lithium thioindate in R32 | GGA-PBE | net magnetic moment: 0.00 μB per atom